Simulation summary

Within r2SCAN meta-GGA, Zr6SiAs2 (P-62m) is found to have an As 4p electron count per atom (filled states) of 3.8 and an EF-referenced center of mass of the occupied As 4p partial DOS of -4.14 eV.